DFT results

With r²SCAN, we obtain for monoclinic PaMnP2N6 in No. 15 a per-atom electron population of the occupied Mn(3d) states of 5.1, a centre of gravity of the occupied Mn 3d states with respect to the top of the valence band of -3.46 eV, a per-atom electron population of the occupied Pa(6d) states of 1.8, a centre of gravity of the occupied Pa 6d states with respect to the top of the valence band of -4.99 eV, a per-atom electron population of the occupied Pa(5f) states of 1.6 and a centre of gravity of the occupied Pa 5f states with respect to the top of the valence band of -2.83 eV.
With r²SCAN, we obtain for hexagonal Ir6LaGe6 in No. 191 a per-atom electron population of the occupied Ge(4s) states of 1.4, a mean energy of the filled germanium 4s states measured from the Fermi level of -9.45 eV, a per-atom electron population of the occupied Ge(4p) states of 2.6 and a mean energy of the filled germanium 4p states measured from the Fermi level of -4.45 eV.
Calculations on monoclinic Ni4La11Si6 in No. 12 with r²SCAN yield a per-atom electron population of the occupied La(5d) states of 2.2, a mean energy of the filled lanthanum 5d states measured from the Fermi level of -1.80 eV, a per-atom electron population of the occupied La(4f) states of 0.2, a mean energy of the filled lanthanum 4f states measured from the Fermi level of -1.33 eV, a per-atom electron population of the occupied Ni(3d) states of 8.8 and a mean energy of the filled nickel 3d states measured from the Fermi level of -1.87 eV.
Calculations on henmilite (Ca2CuB2O12H12) with r²SCAN+U yield a per-atom electron population of the occupied Cu(3d) states of 9.2, a centre of gravity of the occupied Cu 3d states with respect to the top of the valence band of -3.28 eV, a per-atom electron population of the occupied H(1s) states of 0.3, a centre of gravity of the occupied H 1s states with respect to the top of the valence band of -6.84 eV, a per-atom electron population of the occupied B(2p) states of 1.1 and a centre of gravity of the occupied B 2p states with respect to the top of the valence band of -6.57 eV.
Calculations on trigonal Cu2YGdO4 in No. 164 with r²SCAN yield a per-atom electron population of the occupied Gd(5d) states of 1.2, a centre of gravity of the occupied Gd 5d states with respect to the top of the valence band of -3.68 eV, a per-atom electron population of the occupied Gd(4f) states of 7.1, a centre of gravity of the occupied Gd 4f states with respect to the top of the valence band of -3.24 eV, a per-atom electron population of the occupied Y(4d) states of 1.2 and a centre of gravity of the occupied Y 4d states with respect to the top of the valence band of -3.70 eV.
Calculations on rhombohedral ZrInTe2 in No. 160 with r²SCAN+rVV10 yield a per-atom electron population of the occupied In(5s) states of 1.8, a mean energy of the filled indium 5s states measured from the Fermi level of -4.29 eV, a per-atom electron population of the occupied In(5p) states of 1.2, a per-atom electron population of the occupied Zr(4d) states of 3.1, a mean energy of the filled zirconium 4d states measured from the Fermi level of -2.77 eV and a per-atom electron population of the occupied Te(5s) states of 1.7.
With r²SCAN, we obtain for orthorhombic ScCmO3 in No. 62 a per-atom electron population of the occupied O(2p) states of 4.9 and a centre of gravity of the occupied O 2p states with respect to the top of the valence band of -2.32 eV.
Calculations on monoclinic La4SiTe2S in No. 10 with r²SCAN+rVV10 yield a per-atom electron population of the occupied Te(5s) states of 1.6, a mean energy of the filled tellurium 5s states measured from the Fermi level of -11.81 eV, a per-atom electron population of the occupied Te(5p) states of 4.4, a mean energy of the filled tellurium 5p states measured from the Fermi level of -3.52 eV, a per-atom electron population of the occupied S(3p) states of 4.6 and a mean energy of the filled sulfur 3p states measured from the Fermi level of -4.44 eV.
Calculations on triclinic C8H14O12Zn in No. 2 with r²SCAN+rVV10 yield a per-atom electron population of the occupied Zn(3d) states of 10, a centre of gravity of the occupied Zn 3d states with respect to the top of the valence band of -3.31 eV, a per-atom electron population of the occupied H(1s) states of 0.5, a centre of gravity of the occupied H 1s states with respect to the top of the valence band of -6.26 eV, a per-atom electron population of the occupied C(2p) states of 2.4 and a centre of gravity of the occupied C 2p states with respect to the top of the valence band of -4.90 eV.
Calculations on K2PrZr(PO4)3 in P213 with r²SCAN yield a per-atom electron population of the occupied P(3p) states of 1.0, a centre of gravity of the occupied P 3p states with respect to the top of the valence band of -4.70 eV, a per-atom electron population of the occupied O(2p) states of 5.0 and a centre of gravity of the occupied O 2p states with respect to the top of the valence band of -2.41 eV.
With r²SCAN+rVV10, we obtain for hexagonal MnRa3N3 in No. 176 a per-atom electron population of the occupied Mn(3d) states of 5.3, a mean energy of the filled manganese 3d states measured from the Fermi level of -3.38 eV, a per-atom electron population of the occupied N(2p) states of 4.3 and a mean energy of the filled nitrogen 2p states measured from the Fermi level of -3.41 eV.
Calculations on orthorhombic Cu2RhCa2 in No. 71 with r²SCAN yield a per-atom electron population of the occupied Rh(4d) states of 8.9, a mean energy of the filled rhodium 4d states measured from the Fermi level of -1.91 eV, a per-atom electron population of the occupied Cu(3d) states of 9.8 and a mean energy of the filled copper 3d states measured from the Fermi level of -3.10 eV.